| compound | space group | functional | formation energy [eV per atom] |
|---|---|---|---|
| perovskite LuGaO3 | Pnma | DFT-r2SCAN | -3.0 |
| As6 Ga4 In3 P1 | Cm, no. 8 | DFT-PBEsol | -0.3 |